Simulation summary

HSE06 predicts that Mn3Ge5Br16 (C2/m) has a computed electronic band gap of 3.4 eV.
HSE06 gives Pb8ThTi7O32 (Fmm2) a computed Eg (with SOC) of 2.49 eV, a density of 7.64 g/cm^3 and a signed distance to the hull of all other phases (positive above) of 113 meV atom⁻¹.